Simulation summary

rhombohedral La8As3Te4Se [R-3m]
functional: r2SCAN+rVV10
occupied Se 4p band center relative to the Fermi level: -4.37 eV

monoclinic RbMgSnTe3 [P21/m]
functional: r2SCAN+rVV10
occupied Te 5s band center relative to the Fermi level: -10.85 eV
Te 5p orbital occupancy per atom: 4.8
occupied Te 5p band center relative to the Fermi level: -2.19 eV

trigonal CuAs2Se [P3m1]
functional: r2SCAN+rVV10
occupied Se 4p band center relative to the Fermi level: -3.03 eV

monoclinic La6As3Te2Se [C2/m]
functional: r2SCAN+rVV10
occupied Se 4p band center relative to the Fermi level: -4.05 eV

monoclinic La4AsPS2 [P2/m]
functional: r2SCAN+rVV10
occupied As 4p band center relative to the Fermi level: -2.51 eV
P 3p orbital occupancy per atom: 3.8
occupied P 3p band center relative to the Fermi level: -2.58 eV
S 3p orbital occupancy per atom: 4.6
occupied S 3p band center relative to the Fermi level: -4.44 eV

tetragonal Ca4LaTe5 [I4/mmm]
functional: r2SCAN+rVV10
occupied Te 5p band center relative to the Fermi level: -3.66 eV

orthorhombic La4Sb2TeS [Imma]
functional: r2SCAN+rVV10
occupied Sb 5p band center relative to the Fermi level: -2.35 eV
Te 5s orbital occupancy per atom: 1.6
occupied Te 5s band center relative to the Fermi level: -12.13 eV
Te 5p orbital occupancy per atom: 4.3
occupied Te 5p band center relative to the Fermi level: -3.94 eV
S 3p orbital occupancy per atom: 4.6

monoclinic Rb2Al2Sb3 [C2/m]
functional: r2SCAN+rVV10
occupied Sb 5p band center relative to the Fermi level: -2.85 eV

orthorhombic Ba2YMnTe5 [Cmc21]
functional: r2SCAN+rVV10
occupied Te 5s band center relative to the Fermi level: -10.18 eV
Te 5p orbital occupancy per atom: 4.9
occupied Te 5p band center relative to the Fermi level: -1.72 eV

orthorhombic SrIn2As [Amm2]
functional: r2SCAN+rVV10
occupied As 4p band center relative to the Fermi level: -2.48 eV

trigonal YCu2AgP2 [P-3m1]
functional: r2SCAN meta-GGA
occupied P 3p band center relative to the Fermi level: -3.90 eV

TlCuMnTe2Se [P21/m]
functional: r2SCAN+rVV10
occupied Mn 3d band center relative to the Fermi level: -3.40 eV
Te 5s orbital occupancy per atom: 1.8
occupied Te 5s band center relative to the Fermi level: -11.33 eV
Te 5p orbital occupancy per atom: 4.5
occupied Te 5p band center relative to the Fermi level: -2.77 eV
Se 4p orbital occupancy per atom: 4.6

tetragonal LaSbTe [I4/mmm]
functional: r2SCAN+rVV10
occupied Sb 5p band center relative to the Fermi level: -2.43 eV
Te 5s orbital occupancy per atom: 1.7
occupied Te 5s band center relative to the Fermi level: -10.46 eV
Te 5p orbital occupancy per atom: 4.5
occupied Te 5p band center relative to the Fermi level: -2.13 eV

trigonal Pt2TeS6 [P-31m]
functional: r2SCAN+rVV10
occupied S 3p band center relative to the Fermi level: -4.30 eV

rhombohedral KUS2 [R-3m]
functional: r2SCAN+rVV10
occupied S 3p band center relative to the Fermi level: -4.03 eV

rhombohedral Zn4InAs3 [R-3m]
functional: r2SCAN meta-GGA
occupied As 4s band center relative to the Fermi level: -11.37 eV
As 4p orbital occupancy per atom: 4.5
occupied As 4p band center relative to the Fermi level: -3.39 eV